PBEsol run on Sr2Ru4Si2AsP (Amm2) (remark: without LO-TO splitting) finished: highest phonon wavenumber at q = 0 (without LO–TO splitting) = 398 1/cm
HSE06 run on CuAu (P-3m1, no. 164) finished: density of states N(E) averaged over approximately E_F ± 0.2 eV = 0.244 states/eV per atom, average v_F = 13.00 10⁵ m/s